First-principles data

1. La2Ag2ZnCd (P-3m1): MACE-MPA-0 (machine-learned potential) Voigt–Reuss–Hill shear modulus 20.72 GPa, Young's modulus (Voigt–Reuss–Hill average) 54.72 GPa, elastic stiffness constant C11 99.21 GPa, elastic stiffness constant C12 53.26 GPa, elastic stiffness constant C13 35.66 GPa, elastic stiffness constant C33 49.98 GPa
2. AlFe8 (I4/mmm): optB88-vdW density of states within about 0.2 eV of the Fermi energy 0.935 states/eV per atom, near-EF spin polarization 34.24 %, largest local spin magnetic moment μ_spin 2.057 μ_B
3. HgCdS2 (R3m), on the lattice of HgZnS2: PET-OMAD-S (machine-learned potential) (remark: without LO-TO splitting) top zone-centre optical mode 355 1/cm
4. TlHgSbBr6 (P312): DD-r2SCANH computed band gap 3.14 eV
5. RuAu3F7 (Imm2): HSE06 net spin moment 0.19 μB/atom
6. Zr2Hf2S7Se (P3m1), +2% uniaxial strain along [0001]: rev-vdW-DF2 average electron effective mass 0.61 m_0
7. ordered Cd0.25Zn0.75Se (I-42m): HSE06 formation energy per atom -0.83 eV/atom
8. Fe3As2O8 (P-1), +2% biaxial strain in the (001) plane: PBEsol+DMFT max. long-lived d moment (PM state) 3.875 μ_B, largest instantaneous d-shell moment m_inst 3.893 μ_B